Computed values

Compound; System; Theory; Remark; Result
Σ9 (221)[1-10] symmetric tilt grain boundary in rock-salt TiN; -; RPBE; not checked against measurements; work of separation 2.31 J m⁻²
Σ67 (972) symmetric tilt grain boundary with a [-111] tilt axis in fcc rhodium; -; r2SCAN; not checked against measurements; work of separation 3.82 J m⁻²
Σ59 (7-13)[11-2] symmetric tilt grain boundary in rock-salt TiC; -; r2SCAN; not checked against measurements; work of separation 3.00 J m⁻²
the hcp Ru(0001) / 3.5 Si atoms per nm² / hcp Ru(0001) junction; listed from the bottom up, close-packed rows parallel; RPBE; "the same calculation in r2SCAN missed its lab check; an idealized interface; the parted faces rebuild"; work of separation along the weakest cleavage plane 4.19 J m⁻²
Σ35 (513)[11-2] symmetric tilt grain boundary in rock-salt TaC; -; PBEsol; not checked against measurements; work of separation 4.31 J m⁻²
(116)[1-10] symmetric tilt grain boundary in MoSi2 with the C11b structure; -; PBEsol; not checked against measurements; work of separation 4.36 J m⁻²
MnP-structured PtSi(010) on both sides of 3 O atoms per square nanometre; bottom-to-top order, close-packed directions parallel; PBEsol; "the same calculation in r2SCAN missed its lab check; an idealized interface; the parted faces rebuild; a lower structure may exist"; work of separation along the weakest cleavage plane 2.64 J m⁻²
Σ21 (111) twist grain boundary in diamond-cubic Ge; -; r2SCAN; not checked against measurements; work of separation 1.97 J m⁻²
(50-51) twin boundary of WC-structured MoP; -; PBEsol; "not checked against measurements; a lower structure may exist; may depend on the cell's size"; work of separation 3.53 J m⁻²
Σ9 (110) twist grain boundary in bcc Ta; -; r2SCAN; "not checked against measurements; the cut leaves faces that lie above the crystal's plain ones"; work of separation 4.86 J m⁻²
the Σ87 (11 -7 2)[11-2] symmetric tilt grain boundary in bcc Mo; -; RPBE; not checked against measurements; work of separation 3.80 J m⁻²
CsCl-structured RuAl(110) on both sides of 28.6 O atoms per square nanometre; bottom-to-top order, close-packed directions parallel; PBEsol; "the same calculation in r2SCAN missed its lab check; an idealized interface; the parted faces rebuild; a lower structure may exist"; work of separation along the weakest cleavage plane 2.48 J m⁻²